First-principles data

Hg2Zn2S3Se [P3m1, no. 156] / r²SCAN / shear modulus (Hill average) 21.40 GPa / Young's modulus (Hill average) 57.59 GPa / elastic constant C11 85.79 GPa / elastic constant C12 46.67 GPa / elastic constant C13 44.29 GPa
La2RuAlO6 [Fm-3m, no. 225] / MACE-MPA-0 (machine-learned potential) / shear modulus (Hill average) 60.40 GPa / Young's modulus (Hill average) 164.0 GPa / elastic constant C11 321.3 GPa / elastic constant C12 127.4 GPa / elastic constant C44 43.57 GPa / Poisson's ratio (Hill average) 0.358